Simulation summary

With rev-vdW-DF2, we obtain for a bilayer of ZrSSe (S-Zr-Se from the bottom) on SnS2 in AbC BaC stacking (sites labeled bottom to top, uppercase for anions and lowercase for cations, strained to the same lattice parameter) (remark: not checked against measurements; sensitive to the choice of valence shells) an energy relative to AbC AcB stacking of -15.82 meV per unit cell and an interlayer spacing between the facing atomic planes of 2.927 Å.